r2SCAN-D4//ωB97X-D3(BJ) gives the gas-phase dissociative ionization e⁻ + Sb(OEt)2 → Sb(OEt) + OEt⁺ (rearranged) + 2 e⁻ (remark: not checked against measurements) a reaction threshold energy from thermochemistry at 0 K of 9.12 eV.

RPBE//rev-vdW-DF2 gives the reaction Al(CH2CHCH2)Cl* → AlCl* + CH2CHCH2* on Al/Ir-terminated IrAl(110) a forward barrier E$_{a}$,fwd, referenced to the adsorbed reactant of 0.39 eV.

r²SCAN gives Pca2₁ ZrO$_{2}$ ((011) growth plane, 0% biaxial strain) (remark: not checked against measurements) an a-axis lattice parameter of 5.286 Å, a b lattice parameter of 5.071 Å and a c lattice parameter of 5.097 Å.

transition-state theory on r2SCAN+rVV10 predicts that the reaction HexSH → C6H13S* + H* (by C-H scission; HexSH = hexanethiol) on W (110), bare (1.13 nm² slab cell, gas phase at 10 Pa) (remark: this method missed its lab check on sticking probabilities; with estimated vibrations) has a log10(ν / s⁻¹) of the reaction out of the adsorbed state at 250 °C of 12.9 and a log10(k/s⁻¹) from the adsorbed state at 250 °C of 7.2.

a collision-limit estimate on CCSD(T)//PBE0-D3(BJ) gives the gas-phase reaction [InMe2(vinyl)]2 → 2 InMe2(vinyl) (remark: not checked against measurements) a log10 of an upper bound on the high-pressure rate constant in s⁻¹ at 200 °C of 10.3, a log10 of an upper bound on the high-pressure rate constant in s⁻¹ at 300 °C of 11.9 and a log10 of an upper bound on the high-pressure rate constant in s⁻¹ at 400 °C of 13.0.

r²SCAN gives an H atom (of a hydroxyl; nearest O at 0.972 and 2.20 Å; its O has Zn at 1.95 Å (which has 4 O), Zn at 2.11 Å (5 O), In at 2.35 Å (5 O)) at interstitial H (charge -1; as a hydroxyl; nearest metals Zn at 2.4 Å, Zn at 2.5 Å, In at 2.7 Å, In at 2.8 Å and Ga at 3.2 Å) in amorphous InGaZnO4 (cooled at 270 K/ps) (remark: such values missed their lab check, which had only other elements; a learned potential made the glass; metals trap two of the electrons, and in HSE06 such forms are almost never as stable as charge +1) a ²H C_Q of 0.280 MHz and a quadrupolar asymmetry of 0.01.

ωB97M-V/SMD//B3LYP-D4 gives HF₂⁻-mediated Si–N bond breaking in the Si(NH₂)₃-NHSi(OH)₃ cluster model of silicon nitride in water (3 additional explicit water molecules, 1 M etchant, associative mechanism) (remark: this method missed its lab check; probably overstates the barrier, as another protonated group would leave first; ωB97M-V's Si-N barriers are far below those from measured etch rates) a gas-phase electronic energy component of the Gibbs free energy of activation at 25 °C of 59.0 kJ mol⁻¹, a continuum solvation contribution to the Gibbs energy of activation at 25 °C of -8.3 kJ mol⁻¹, a zero-point energy contribution to the Gibbs free energy of activation at 25 °C of -10.5 kJ mol⁻¹, a thermal contribution to the activation enthalpy (excluding zero-point energy) at 25 °C of -5.1 kJ mol⁻¹ and an entropic contribution (−TΔS‡) to the Gibbs free energy of activation at 25 °C of 13.0 kJ mol⁻¹.

LDA gives the polar o-phase of ZrO$_{2}$ (space group Pca2_1) doped with Mo at 12.5% of cation sites and charge-balanced by vacancies on 6.25% of cation sites (unstressed, one Zr$_{26}$Mo$_{4}$O$_{64}$ special quasi-random structure, single-domain, long axis labelled 1, positive 3 along the polarization relative to the fluorite parent phase) (remark: not checked against measurements) a stress-form piezoelectric constant (e31) of -1.48 C/m2, a stress-form piezoelectric constant (e32) of -1.95 C/m2, a stress-form piezoelectric constant (e15) of -0.20 C/m2 and a stress-form piezoelectric constant (e24) of 0.88 C/m2.